First-principles data

According to B3LYP-D4/C-PCM, the reaction of NH$_2$OH, via its O atom, with the In$_2$O$_3$ cluster model In(OH)$_2$(H$_2$O)-OIn(OH)$_2$(H$_2$O) that breaks the In–O bond in aqueous solution (explicit solvation by 3 further H2O, 1 mol dm⁻³ etchant, mechanism in which the metal first coordinates the new ligand) (remark: this method missed its lab check; the metal has fewer neighbors than in many solids, so may react far more easily than its film; the metal may hold too few waters; ωB97M-V's barriers on metals are below measured ones; forms with a further bridge, which can be much lower, were left out) has a rise in G at 25 °C evaluated between the same two points as the ωB97M-V barrier of 47.5 kJ mol⁻¹.
At the B3LYP-D4/C-PCM level, the wet-etch step in which aqueous Cl⁻ breaks the Al-N bond of the AlN cluster model Al(OH)$_2$(H$_2$O)-NHAl(OH)$_2$(H$_2$O) (explicit solvation by 3 further H2O, 1 mol dm⁻³ etchant, mechanism in which the metal first coordinates the new ligand) (remark: this method missed its lab check; the metal has fewer neighbors than in many solids, so may react far more easily than its film; the metal may hold too few waters; ωB97M-V's barriers on metals are below measured ones; forms with a further bridge, which can be much lower, were left out) shows a rise in G at 25 °C evaluated between the same two points as the ωB97M-V barrier of 52.8 kJ mol⁻¹.
At the B3LYP-D4/C-PCM level, HF-mediated Ge–O bond breaking with H$_3$O⁺ participation in the oxidized-SiGe model compound Ge(OH)$_3$-OSiH$_3$ in water (reactants plus 3 explicit H2O, preformed etchant complex conc. 1 M, associative mechanism) (remark: this method missed its lab check) shows a rise in G at 25 °C evaluated between the same two points as the ωB97M-V barrier of 34.1 kJ mol⁻¹.
According to B3LYP-D4/C-PCM, the aqueous cleavage of the Si-Si bond of SiH2F-SiH3 (a cluster model of silicon) by HF2⁻ (3 further explicit waters, etchant at 1 mol/L, associative path) (remark: this method missed its lab check) has a rise in G at 25 °C evaluated between the same two points as the ωB97M-V barrier of 93.8 kJ mol⁻¹.
According to B3LYP-D4/C-PCM, the reaction of the SiO$_2$ model cluster SiF$_3$-OSiH$_3$ with HF$_2$⁻ and NH$_4$⁺ in water that breaks the Si–O bond (reactants plus 3 explicit H2O, preformed etchant complex conc. 1 M, associative mechanism) (remark: this method missed its lab check) has a rise in G at 25 °C evaluated between the same two points as the ωB97M-V barrier of 30.3 kJ mol⁻¹.
According to B3LYP-D4/C-PCM, the aqueous cleavage of the Si-O bond of Si(OSi(OH)3)2F-OSi(OH)3 (a cluster model of SiO2) by HF2⁻ (3 further explicit waters, etchant at 1 mol/L, associative path) (remark: this method missed its lab check) has a rise in G at 25 °C evaluated between the same two points as the ωB97M-V barrier of 54.7 kJ mol⁻¹.
At the B3LYP-D4/C-PCM level, the aqueous oxidation of the Si-Si bond of SiF-Si at a corner of a ten-atom cage cut from silicon and capped with H, as on a (111) face (a cluster model of silicon) by H2O2 (microsolvated by 3 additional H2O, c(etchant) = 1 mol/L, oxidation in multiple steps) (remark: this method missed its lab check) shows a rise in G at 25 °C evaluated between the same two points as the ωB97M-V barrier of 84.7 kJ mol⁻¹.
According to B3LYP-D4/C-PCM, the aqueous oxidation of the Ge-Ge bond of GeH3-GeH3 (a cluster model of germanium) by HO2⁻ (3 further explicit waters, etchant at 1 mol/L, one-step oxidation) (remark: this method missed its lab check; ωB97M-V's barriers for Ge and SiGe are far above those from measured etch rates) has a rise in G at 25 °C evaluated between the same two points as the ωB97M-V barrier of 113.0 kJ mol⁻¹.
At the B3LYP-D4/C-PCM level, the aqueous cleavage of the Ga-O bond of Ga(OH)2(H2O)-OSn(OH)3 (a cluster model of an oxide of In, Ga, Zn or Sn, such as IGZO or ITO) by water (neat H₂O, hydrolytic route, 3 added explicit H₂O) (remark: this method missed its lab check; the metal has fewer neighbors than in many solids, so may react far more easily than its film; the metal may hold too few waters; ωB97M-V's barriers on metals are below measured ones; forms with a further bridge, which can be much lower, were left out) shows a rise in G at 25 °C evaluated between the same two points as the ωB97M-V barrier of 26.3 kJ mol⁻¹.
At the B3LYP-D4/C-PCM level, the aqueous cleavage of the In-O bond of In(OH)2(H2O)-OIn(OH)2(H2O) (a cluster model of In2O3) by H2PO4⁻ (3 further explicit waters, etchant at 1 mol/L, a path on which the metal first binds the new group) (remark: this method missed its lab check; the metal has fewer neighbors than in many solids, so may react far more easily than its film; the metal may hold too few waters; ωB97M-V's barriers on metals are below measured ones; forms with a further bridge, which can be much lower, were left out) shows a rise in G at 25 °C evaluated between the same two points as the ωB97M-V barrier of 44.1 kJ mol⁻¹.
At the B3LYP-D4/C-PCM level, the aqueous Si(OH)$_2$F-H + H2O reaction (Si-H cleavage) (+3 explicit H2O, pure H2O, associative) (remark: this method missed its lab check) shows a rise in G at 25 °C evaluated between the same two points as the ωB97M-V barrier of 90.2 kJ mol⁻¹.
According to B3LYP-D4/C-PCM, the aqueous cleavage of the Ge-H bond of GeH(GeH3)2-H (a cluster model of germanium) by HF with acetic acid (1 M pre-complexed etchant, +3 explicit H2O, direct reaction, no adduct formed) (remark: this method missed its lab check; ωB97M-V's barriers for Ge and SiGe are far above those from measured etch rates) has a rise in G at 25 °C evaluated between the same two points as the ωB97M-V barrier of 134.8 kJ mol⁻¹.
According to B3LYP-D4/C-PCM, the aqueous-phase reaction of OH⁻ with Si(SiH$_3$)$_2$F-SiH$_3$ (Si cluster model) that breaks the Si-Si bond (3 additional explicit H₂O, etchant at 1 mol L⁻¹, associative reaction path) (remark: this method missed its lab check; rough, as its top isn't a saddle) has a rise in G at 25 °C evaluated between the same two points as the ωB97M-V barrier of 32.8 kJ mol⁻¹.
According to B3LYP-D4/C-PCM, the aqueous cleavage of the Si-H bond of Si-H on the dimer of a nine-atom cage cut from Si(100) and capped with H (a cluster model of silicon) by HF (3 further explicit waters, etchant at 1 mol/L, direct path with no adduct) (remark: this method missed its lab check) has a rise in G at 25 °C evaluated between the same two points as the ωB97M-V barrier of 135.2 kJ mol⁻¹.
According to B3LYP-D4/C-PCM, the aqueous cleavage of the Si-O bond of Si(OH)2F-OSi(OH)3 (a cluster model of SiO2) by NH3 (3 further explicit waters, etchant at 1 mol/L, associative path) (remark: this method missed its lab check) has a rise in G at 25 °C evaluated between the same two points as the ωB97M-V barrier of 90.2 kJ mol⁻¹.
According to B3LYP-D4/C-PCM, the aqueous cleavage of the Si-N bond of Si(NHSiH3)2F-NHSiH3 (a cluster model of silicon nitride) by NH2OH (by its O) (3 additional explicit H₂O, etchant at 1 mol L⁻¹, associative reaction path) (remark: this method missed its lab check; ωB97M-V's Si-N barriers are far below those from measured etch rates) has a rise in G at 25 °C evaluated between the same two points as the ωB97M-V barrier of 73.6 kJ mol⁻¹.
At the B3LYP-D4/C-PCM level, the aqueous cleavage of the Si-N bond of Si(NH2)3-N(CH3)SiH3 (a cluster model of SiCN) by HF (3 further explicit waters, etchant at 1 mol/L, associative path) (remark: this method missed its lab check; probably overstates the barrier, as another protonated group would leave first; ωB97M-V's Si-N barriers are far below those from measured etch rates) shows a rise in G at 25 °C evaluated between the same two points as the ωB97M-V barrier of 44.0 kJ mol⁻¹.
At the B3LYP-D4/C-PCM level, aqueous Al-N scission with H$_2$PO$_4$⁻ as the etching species (Al(OH)$_2$(H$_2$O)-NHAl(OH)$_2$(H$_2$O) cluster for AlN) (explicit solvation by 3 further H2O, 1 mol dm⁻³ etchant, mechanism in which the metal first coordinates the new ligand) (remark: this method missed its lab check; the metal has fewer neighbors than in many solids, so may react far more easily than its film; the metal may hold too few waters; ωB97M-V's barriers on metals are below measured ones; forms with a further bridge, which can be much lower, were left out) shows a rise in G at 25 °C evaluated between the same two points as the ωB97M-V barrier of 48.1 kJ mol⁻¹.
At the B3LYP-D4/C-PCM level, the aqueous oxidation of the Si-H bond of Si(SiH3)(PH2)(OH)-H (a cluster model of silicon with phosphorus) by H2O2 (3 further explicit waters, etchant at 1 mol/L, multistep oxidation) (remark: this method missed its lab check) shows a rise in G at 25 °C evaluated between the same two points as the ωB97M-V barrier of 106.6 kJ mol⁻¹.
At the B3LYP-D4/C-PCM level, the aqueous cleavage of the Si-N bond of Si(SiH3)2(NH2)-NHSiH3 (a cluster model of silicon-rich nitride) by acid hydrolysis with H3O⁺ (3 additional explicit H₂O, etchant at 1 mol L⁻¹, associative reaction path) (remark: this method missed its lab check; ωB97M-V's Si-N barriers are far below those from measured etch rates) shows a rise in G at 25 °C evaluated between the same two points as the ωB97M-V barrier of 43.6 kJ mol⁻¹.
At the B3LYP-D4/C-PCM level, the aqueous cleavage of the Si-O bond of SiF3-OAs(OH)2 (a cluster model of arsenic-doped oxide) by HF with H3O⁺ (reactants plus 3 explicit H2O, preformed etchant complex conc. 1 M, associative mechanism) (remark: this method missed its lab check) shows a rise in G at 25 °C evaluated between the same two points as the ωB97M-V barrier of 20.2 kJ mol⁻¹.
At the B3LYP-D4/C-PCM level, Ge-H oxidation in GeH$_2$(SiH$_3$)-H (SiGe model cluster) by CH3COOOH(aq) (3 additional explicit water molecules, 1 M etchant, single-step oxidation) (remark: this method missed its lab check; B3LYP-D4 and ωB97M-V disagree, so the saddle may be misplaced; ωB97M-V's barriers for Ge and SiGe are far above those from measured etch rates) shows a rise in G at 25 °C evaluated between the same two points as the ωB97M-V barrier of 92.8 kJ mol⁻¹.
At the B3LYP-D4/C-PCM level, Si–O bond cleavage by H$_2$SO$_4$ in the low-k organosilicate cluster model Si(CH$_3$)$_3$-OSiH$_3$ in aqueous solution (1 M pre-complexed etchant, +3 explicit H2O, direct reaction, no adduct formed) (remark: this method missed its lab check) shows a rise in G at 25 °C evaluated between the same two points as the ωB97M-V barrier of 97.0 kJ mol⁻¹.
At the B3LYP-D4/C-PCM level, the H$_3$PO$_4$-assisted Si-N hydrolysis step in aqueous etching of SiBN (modeled by the Si(OH)$_3$-NHBH$_2$ cluster) (extra explicit H2O: 3, etchant: 1 mol/L, pathway: direct, no adduct) (remark: this method missed its lab check; ωB97M-V's Si-N barriers are far below those from measured etch rates) shows a rise in G at 25 °C evaluated between the same two points as the ωB97M-V barrier of 95.5 kJ mol⁻¹.
According to B3LYP-D4/C-PCM, Si–N bond cleavage by aqueous H$_2$PO$_4$⁻ in the silicon nitride cluster model Si(NHSiH$_3$)$_3$-NH$_2$ (3 additional explicit H₂O, etchant at 1 mol L⁻¹, associative reaction path) (remark: this method missed its lab check; ωB97M-V's Si-N barriers are far below those from measured etch rates) has a rise in G at 25 °C evaluated between the same two points as the ωB97M-V barrier of 42.1 kJ mol⁻¹.
At the B3LYP-D4/C-PCM level, the aqueous cleavage of the Si-O bond of Si(OH)3-OSiH3 (a cluster model of SiO2) by acid hydrolysis with H3O⁺ (no further explicit waters, etchant at 1 mol/L, associative path) (remark: this method missed its lab check; with so few waters the separated reactants lie too high, so the etchant seems too reactive) shows a rise in G at 25 °C evaluated between the same two points as the ωB97M-V barrier of 75.3 kJ mol⁻¹.
At the B3LYP-D4/C-PCM level, acid hydrolysis of the Si–N bond in the silicon nitride cluster model Si(NHSiH$_3$)$_2$(NH$_2$)-NHSiH$_3$ by H$_3$O⁺ in aqueous solution (3 additional explicit H₂O, etchant at 1 mol L⁻¹, associative reaction path) (remark: this method missed its lab check; ωB97M-V's Si-N barriers are far below those from measured etch rates) shows a rise in G at 25 °C evaluated between the same two points as the ωB97M-V barrier of 49.9 kJ mol⁻¹.
According to B3LYP-D4/C-PCM, the aqueous cleavage of the Si-Cl bond of Si(OSiH3)(OH)2-Cl (a cluster model of SiO2 with leftover Cl) by water (3 further explicit waters, in pure water, direct path with no adduct) (remark: this method missed its lab check) has a rise in G at 25 °C evaluated between the same two points as the ωB97M-V barrier of 43.8 kJ mol⁻¹.
According to B3LYP-D4/C-PCM, the aqueous cleavage of the B-O bond of [B(OH)3-OH]⁻ by H2O2 (keeping its O-O bond) (3 more waters included explicitly, 1 mol dm⁻³ etchant, proceeds dissociatively) (remark: this method missed its lab check) has a rise in G at 25 °C evaluated between the same two points as the ωB97M-V barrier of 37.6 kJ mol⁻¹.
According to B3LYP-D4/C-PCM, the aqueous cleavage of the Ge-O bond of Ge(OH)3-OSiH3 (a cluster model of SiGe's oxide) by acetic acid (3 further explicit waters, etchant at 1 mol/L, associative path) (remark: this method missed its lab check) has a rise in G at 25 °C evaluated between the same two points as the ωB97M-V barrier of 53.1 kJ mol⁻¹.
At the B3LYP-D4/C-PCM level, the aqueous cleavage of the Si-N bond of Si(NHSiH3)(OH)2-NHSiH3 (a cluster model of silicon nitride) by HF (3 further explicit waters, etchant at 1 mol/L, associative path) (remark: this method missed its lab check; another path, with a much lower barrier, may be taken instead; ωB97M-V's Si-N barriers are far below those from measured etch rates) shows a rise in G at 25 °C evaluated between the same two points as the ωB97M-V barrier of 54.9 kJ mol⁻¹.
According to B3LYP-D4/C-PCM, the aqueous cleavage of the Al-N bond of Al(OH)2(H2O)-NHAl(OH)2(H2O) (a cluster model of AlN) by acetic acid (3 further explicit waters, etchant at 1 mol/L, a path on which the metal first binds the new group) (remark: this method missed its lab check; the metal has fewer neighbors than in many solids, so may react far more easily than its film; the metal may hold too few waters; ωB97M-V's barriers on metals are below measured ones; forms with a further bridge, which can be much lower, were left out) has a rise in G at 25 °C evaluated between the same two points as the ωB97M-V barrier of 49.2 kJ mol⁻¹.